We ran RPBE//r2SCAN+rVV10 on the etch step (*Si)SiH2F + HCl(g) → *SiH + SiH2ClF(g) (HCl breaking the last Si-Si back bond) on Si(111) with one H on each top Si atom (1.15 nm^2 surface supercell) (remark: not checked against measurements) and found that its adsorption energy before reaction (negative if bound) is 0.01 eV, its reaction energy (from the separated reactants to the separated products) is -0.93 eV, its reaction energy (from the separated reactants to the adsorbed products, before desorption) is -0.82 eV and its desorption energy of the gaseous product is -0.12 eV. When the reaction O-MoCl4* + iPrOH → O-MoCl3(OiPr)* + HCl (co-reactant's ligand exchange; following O-H* + MoCl5 → O-MoCl4* + HCl; the grafted Mo is bonded to one O of the surface) on α-cristobalite SiO2(101) surface with a single-silanol density of 4.9 nm⁻² (periodic surface cell, 1.63 nm²) is calculated with RPBE//r2SCAN+rVV10 (remark: not checked against measurements), the adsorption energy before reaction (negative if bound) is -0.03 eV, the reaction energy (from the separated reactants to the separated products) is 0.42 eV, the reaction energy (from the separated reactants to the separated products, at the best site found) is 0.11 eV, the reaction energy (from the separated reactants to the adsorbed products, before desorption) is 0.76 eV and the desorption energy of the gaseous product is -0.34 eV.